| compound | space group | functional | remark | Drude ħω_p (rms average over x, y and z) [eV] | unscreened plasma energy in the basal plane [eV] |
|---|---|---|---|---|---|
| tetragonal Sc₃Ru₂Au | No. 123 | DFT (PBEsol) | doubtful | 4.455 | 4.319 |